First-principles data

Formula  Space group  System  Method  Result
Pt2PdNiSi4  Pm  +2% uniaxial strain along [001]  PBE  maximum first-shell bond length around nickel 2.912 Å; mean ε_trans -0.680 %
Fe2Co3Ni  Cm  +0.75% biaxial strain in the (100) plane  PBE  maximum first-shell bond length around nickel 2.847 Å; strain perpendicular to the (100) plane -0.668 %
Fe2Pt3Ni3  Cmmm  at p = 5 GPa  PBE  maximum first-shell bond length around nickel 2.777 Å; relative change in volume ΔV/V_0 -2.268 %
MnP-type NiSi  Pnma  uniaxially strained by -1.2% along [001]  PBE  maximum first-shell bond length around nickel 2.684 Å; mean ε_trans 0.407 %
MnCoNi2  Pmm2  -3% biaxial strain in the (001) plane  PBEsol  maximum first-shell bond length around nickel 2.492 Å; strain perpendicular to the (001) plane 3.231 %
NiW  Pmm2  ε_biax = -1.5% in the (001) plane  PBEsol  maximum first-shell bond length around nickel 3.073 Å; strain perpendicular to the (001) plane 1.684 %
MnFePdNi5  Amm2  ε_biax = +3% in the (001) plane  PBE  maximum first-shell bond length around nickel 2.660 Å; strain perpendicular to the (001) plane -3.458 %
orthorhombic TiNiSi  Pnma  ε_biax = +1.5% in the (100) plane  PBE  maximum first-shell bond length around nickel 2.896 Å; strain perpendicular to the (100) plane -1.109 %
Ni2GeSi  Pmc21  ε_biax = +1.2% in the (001) plane  PBEsol  maximum first-shell bond length around nickel 2.772 Å; strain perpendicular to the (001) plane -1.031 %
TiPtNi2Si4  Pm  ε_biax = +0.8% in the (001) plane  PBE  maximum first-shell bond length around nickel 2.712 Å; strain perpendicular to the (001) plane -0.886 %
Pd3NiGe2Si2  Pm  uniaxially strained by +0.75% along [100]  PBE  maximum first-shell bond length around nickel 2.494 Å; mean ε_trans -0.261 %
PdNiGe2  Pmn21  uniaxially strained by -1% along [001]  PBE  maximum first-shell bond length around nickel 2.953 Å; mean ε_trans 0.351 %
PdNiSi2  Pmn21  -  PBE  maximum first-shell bond length around nickel 2.832 Å
CoNiCu2  Imm2  +3% uniaxial strain along [001]  PBEsol  maximum first-shell bond length around nickel 2.521 Å; mean ε_trans -0.932 %
SrZrNi4P4  C2/m  at 9 GPa  PBEsol  maximum first-shell bond length around nickel 2.298 Å; relative change in volume ΔV/V_0 -4.958 %
PtCoNi2Ge2Si2  Pm  ε_biax = -1.5% in the (010) plane  PBEsol  maximum first-shell bond length around nickel 2.798 Å; strain perpendicular to the (010) plane 2.044 %